1. Sn5S7 (No. 164), +1.6% biaxial strain in the (0001) plane, other dimensions held: rev-vdW-DF2 computed band gap 0.00 eV
2. Tl2PbZn2S4 (No. 12), on the lattice of Cs2PbZn2S4: GGA-PBEsol computed band gap 1.29 eV
3. VCo2Pb (No. 139), on the lattice of VCo2Ge: DFT-LDA computed band gap 0.00 eV
4. Ca3Fe2PbO9 (No. 164): HSE computed band gap 0.00 eV
5. InGaAl6Sb8 (No. 8): optPBE-vdW computed band gap 0.59 eV
6. Ba2SrP2O8 (No. 166): r²SCAN computed band gap 6.13 eV
7. AgCd2AlS4 (No. 5): HSEsol computed band gap 2.26 eV
8. LaMnGe (No. 129), +1% uniaxial strain along [001]: BEEF-vdW computed band gap 0.00 eV
9. PtTi4Al5 (No. 83), -1.2% uniaxial strain along [001]: BLYP computed band gap 0.00 eV
10. MnAgCuAl (F-43m): HSE computed band gap 0.00 eV
11. Li2TlNbO4 (No. 121): evGW@r2SCAN computed band gap 5.09 eV
12. C10H16N2Se2 (P-1), at 1 GPa: DD-RSH-CAM computed band gap 4.77 eV
13. Li2CdTe2 (No. 11), at 1 GPa: GW (G₀W₀@HSE06) computed band gap 1.96 eV
14. C2H12N12O4 (No. 15), at 3 GPa: DD-r2SCANH computed band gap 4.68 eV
15. Cu2MnAlO4 (No. 164): PBEsol+DMFT computed band gap 0.42 eV
16. WPb3S4Se4 (No. 160): r²SCAN computed band gap 0.61 eV